{"compound": "zero-bias MIM junction of FE Hf0.5Zr0.5O2(111) (Pca2_1) with Ru(0001) on both sides", "system": "6 cation planes thick, ordered alloy, hcp Ru strained to fit the film, abrupt single-domain model, polarization counted from cubic fluorite, polarized from bottom to top, with one added H atom just above cation plane 1 from the bottom (by its place in the cubic fluorite), one per 45 Å², neutral cell, planes counted from the interface that the polarization points away from", "method": "r²SCAN+rVV10", "remark": "not checked against measurements", "out-of-plane polar cation-anion offset in cation plane 1 [Å]": 0.06, "out-of-plane polar cation-anion offset in cation plane 2 [Å]": 0.20, "out-of-plane polar cation-anion offset in cation plane 3 [Å]": 0.19, "out-of-plane polar cation-anion offset in cation plane 4 [Å]": 0.19, "out-of-plane polar cation-anion offset in cation plane 5 [Å]": 0.19, "out-of-plane polar cation-anion offset in cation plane 6 [Å]": 0.25}
{"compound": "tetragonal (P4mm) BaTiO3(001) sandwiched between RuO2-terminated SrRuO3(001) electrodes under short-circuit conditions", "system": "21 cation planes thick, ending in BaO, cubic perovskite SrRuO3 strained to fit the film, abrupt single-domain model, planes counted from the interface that the polarization points away from", "method": "r²SCAN+rVV10", "remark": "not checked against measurements", "out-of-plane polar cation-anion offset in cation plane 1 [Å]": 0.05, "out-of-plane polar cation-anion offset in cation plane 2 [Å]": 0.09, "out-of-plane polar cation-anion offset in cation plane 3 [Å]": 0.08, "out-of-plane polar cation-anion offset in cation plane 4 [Å]": 0.10, "out-of-plane polar cation-anion offset in cation plane 5 [Å]": 0.08, "out-of-plane polar cation-anion offset in cation plane 6 [Å]": 0.10}